Calculated properties

| Compound | Symmetry | System | Theory | V/N [Å³ per atom] |
|---|---|---|---|---|
| Sr6SiGeO2 | Pmma | +2.4% biaxial strain in the (001) plane | PBE | 27.2 |